First-principles data

Task: estimate the r²SCAN+rVV10 result for BiAs<sub>2</sub>S<sub>4</sub> (P1).
Answer: bulk modulus 24 GPa

Task: estimate the r²SCAN+rVV10 result for LuWN<sub>2</sub> (Pnma).
Answer: bulk modulus 270 GPa

Task: estimate the r²SCAN+rVV10 result for Na<sub>2</sub>Ge(OH)<sub>6</sub> (P-3).
Answer: bulk modulus 36 GPa

Q: What does DFT-r2SCAN give for Al8SiO14 (Pmc21)?
A: The bulk modulus is 124 GPa.

Task: estimate the r²SCAN+rVV10 result for ordered Mg<sub>0.4</sub>Cd<sub>0.6</sub>Se (Cmc2<sub>1</sub>).
Answer: bulk modulus 52 GPa

Task: estimate the r²SCAN+U result for Na<sub>2</sub>FeAlSi<sub>4</sub>O<sub>12</sub> (C2).
Answer: bulk modulus 129 GPa

Task: estimate the DFT-r2SCAN result for SmTi<sub>4</sub>N<sub>6</sub> (Cmcm).
Answer: bulk modulus 236 GPa

Q: What does DFT-r2SCAN give for YAgTe<sub>2</sub> (P-42<sub>1</sub>m)?
A: The bulk modulus is 45 GPa.

Task: estimate the DFT-r2SCAN result for FeCo<sub>5</sub>Ga<sub>2</sub> (I4/mmm).
Answer: bulk modulus 180 GPa

Q: What does DFT-r2SCAN give for MoPt (Pmma)?
A: The bulk modulus is 297 GPa.

Q: What does DFT-r2SCAN give for La<sub>3</sub>Bi<sub>2</sub>Se (P-3m1)?
A: The bulk modulus is 57 GPa.

Task: estimate the DFT-r2SCAN result for VNiGe (Pnma).
Answer: bulk modulus 156 GPa

Task: estimate the r²SCAN+rVV10 result for wurtz-stannite Li<sub>2</sub>CdGeO<sub>4</sub>.
Answer: bulk modulus 86 GPa

Q: What does DFT-r2SCAN give for LiBa<sub>3</sub>Ir<sub>2</sub>O<sub>9</sub> (P6<sub>3</sub>/mmc)?
A: The bulk modulus is 89 GPa.

Task: estimate the r²SCAN+rVV10 result for La<sub>5</sub>Zn<sub>2</sub>O<sub>2</sub> (Ima2).
Answer: bulk modulus 59 GPa

Task: estimate the DFT-r2SCAN result for InSe3 (P1).
Answer: bulk modulus 13 GPa

Q: What does DFT-r2SCAN give for Fe<sub>7</sub>Ni<sub>2</sub> (P-3m1)?
A: The bulk modulus is 186 GPa.

Q: What does DFT-r2SCAN give for ScFeB<sub>4</sub> (Pbam)?
A: The bulk modulus is 241 GPa.

Q: What does DFT-r2SCAN give for Pr<sub>2</sub>Co<sub>15</sub>Al<sub>2</sub> (R-3m)?
A: The bulk modulus is 145 GPa.

Task: estimate the DFT-r2SCAN result for Ba4Ag3Mn2O4Se4 (Ibam).
Answer: bulk modulus 70 GPa

Q: What does r²SCAN+U give for BaFe(PO<sub>4</sub>)F<sub>2</sub> (P2<sub>1</sub>/c)?
A: The bulk modulus is 86 GPa.

Q: What does DFT-r2SCAN give for V10In6C (P-31m)?
A: The bulk modulus is 69 GPa.

Q: What does r²SCAN+D4 give for I-Cu<sub>2</sub>WS<sub>4</sub>?
A: The bulk modulus is 30 GPa.

Task: estimate the r²SCAN+rVV10 result for chalcopyrite AgAlSe<sub>2</sub> (I-42d).
Answer: bulk modulus 62 GPa

Task: estimate the r²SCAN+rVV10 result for Ga<sub>3</sub>Te (R-3m).
Answer: bulk modulus 51 GPa

Task: estimate the DFT-r2SCAN result for Zr<sub>6</sub>C<sub>2</sub>N (C2/m).
Answer: bulk modulus 131 GPa

Q: What does DFT-r2SCAN give for Cu<sub>2</sub>MgSiS<sub>4</sub> (I-42m)?
A: The bulk modulus is 81 GPa.

Q: What does r²SCAN+rVV10 give for MoPd<sub>2</sub> (Immm)?
A: The bulk modulus is 250 GPa.

Q: What does DFT-r2SCAN give for TlP<sub>5</sub> (Pmc2<sub>1</sub>)?
A: The bulk modulus is 24 GPa.

Task: estimate the DFT-r2SCAN result for Tl2Cu2SnTe4 (Fmm2).
Answer: bulk modulus 29 GPa

Task: estimate the r²SCAN+rVV10 result for ordered HgTe<sub>0.8</sub>Se<sub>0.2</sub> (R3m).
Answer: bulk modulus 45 GPa

Q: What does DFT-r2SCAN give for KGdO2 (R-3m)?
A: The bulk modulus is 84 GPa.